{"compound": "Ru7Co", "space_group": "No. 225", "method": "LDA (VWN)", "density of states within about 0.2 eV of the Fermi level [states/eV per atom]": 0.986}
{"compound": "CuZr2H2", "space_group": "No. 139", "method": "revTPSS", "density of states within about 0.2 eV of the Fermi level [states/eV per atom]": 0.704}
{"compound": "CrV3Ta2", "space_group": "No. 166", "method": "DFT (LDA)", "remark": "doubtful: the average over energy may be far from the value at the Fermi level itself, and can even change the other way", "density of states within about 0.2 eV of the Fermi level [states/eV per atom]": 0.715}
{"compound": "In3PSb2", "space_group": "No. 156", "method": "DFT (LDA)", "density of states within about 0.2 eV of the Fermi level [states/eV per atom]": 0.057}
{"compound": "Zr2SSeTe2", "space_group": "P3m1", "system": "-3% biaxial strain in the (0001) plane", "method": "DFT (LDA)", "density of states within about 0.2 eV of the Fermi level [states/eV per atom]": 0.317, "energy relative to the unstrained cell [meV/atom]": 16.24, "mean in-plane stress, positive in tension [GPa]": -3.391}
{"compound": "Cu2LaSrP2", "space_group": "No. 164", "system": "cell parameters taken from SrLaPt2P2", "method": "DFT-HSE06", "density of states within about 0.2 eV of the Fermi level [states/eV per atom]": 0.314}
{"compound": "inverse Heusler CoFe2Ge", "method": "DFT (LDA)", "density of states within about 0.2 eV of the Fermi level [states/eV per atom]": 0.636, "mean Fermi velocity [10⁵ m/s]": 3.314, "spin polarisation near the Fermi level [%]": -6.28, "largest spin moment on one atom [μB]": 2.770}
{"compound": "PtTe2", "space_group": "P-3m1", "system": "+2.25% shear strain between [1-100] and [11-20]", "method": "LDA (VWN)", "density of states within about 0.2 eV of the Fermi level [states/eV per atom]": 0.422, "mean Fermi velocity [10⁵ m/s]": 5.154}
{"compound": "γ′-Ni4N", "system": "-1.6% equibiaxial strain in (001)", "method": "DFT (LDA)", "density of states within about 0.2 eV of the Fermi level [states/eV per atom]": 1.590, "spin polarisation near the Fermi level [%]": -28.67, "largest spin moment on one atom [μB]": 0.542, "energy relative to the unstrained cell [meV/atom]": 8.197, "mean in-plane stress, positive in tension [GPa]": -8.626}
{"compound": "Pt2AsTe", "space_group": "No. 187", "method": "DFT-PBEsol", "density of states within about 0.2 eV of the Fermi level [states/eV per atom]": 0.635, "mean Fermi velocity [10⁵ m/s]": 5.297, "Drude plasma energy (mean over directions) [eV]": 6.309, "Drude plasma energy (in the basal plane) [eV]": 6.023, "Drude plasma energy (along c) [eV]": 6.845, "resistivity times mean free path, ρλ (mean over directions) [10⁻¹⁶ Ω m²]": 9.351}
{"compound": "Pd3ScMg2", "space_group": "No. 123", "system": "under uniaxial strain of -1.5% in the [110] direction", "method": "DFT-HSE06", "density of states within about 0.2 eV of the Fermi level [states/eV per atom]": 0.281, "uniaxial stress, positive in tension [GPa]": -2.442}
{"compound": "GaInHf2", "space_group": "No. 123", "method": "DFT-PBEsol", "density of states within about 0.2 eV of the Fermi level [states/eV per atom]": 0.668, "shear modulus (Hill average) [GPa]": 56.63, "Young's modulus (Hill average) [GPa]": 145.8, "elastic constant C11 [GPa]": 194.0, "elastic constant C12 [GPa]": 71.54, "elastic constant C13 [GPa]": 79.08}
{"compound": "Nb3C2", "space_group": "No. 167", "system": "cell parameters taken from Zr3C2", "method": "r²SCAN+SOC", "density of states within about 0.2 eV of the Fermi level [states/eV per atom]": 0.622}
{"compound": "Mo3WN4", "space_group": "P-6m2", "system": "+1.6% uniaxial strain along [11-20], other dimensions held", "method": "revTPSS", "density of states within about 0.2 eV of the Fermi level [states/eV per atom]": 0.524}
{"compound": "TaAu", "space_group": "P4/nmm", "system": "on the lattice of TaPt", "method": "DFT (LDA)", "density of states within about 0.2 eV of the Fermi level [states/eV per atom]": 0.901, "mean Fermi velocity [10⁵ m/s]": 3.042}
{"compound": "GaRhCa", "space_group": "No. 129", "method": "DFT-HSE06", "density of states within about 0.2 eV of the Fermi level [states/eV per atom]": 0.193, "shear modulus (Hill average) [GPa]": 37.80, "Young's modulus (Hill average) [GPa]": 92.51, "elastic constant C11 [GPa]": 131.4, "elastic constant C12 [GPa]": 47.97, "elastic constant C13 [GPa]": 26.52}